Calculations on monoclinic O8 Si3 Sn1 [P2/m, No. 10] (ordered variant in Pm) with SevenNet-0+D3(BJ) (machine-learned potential) yield a volume of 9 Å³/atom.
With EAM (force field), we obtain for trigonal Co-Pd compound Co$_{5}$Pd [P-3m1, No. 164] (uniaxial strain ε = -1.6% along [1-100]) a volume of 12 Å³/atom.
Calculations on cubic Co-Ti compound CoTi [Pm-3m, No. 221] (6 GPa) with DFT-PBEsol yield a volume of 12 Å³/atom.
With DFT-PBE, we obtain for Hf3Ti5Si8 [Pm] a volume of 16 Å³/atom.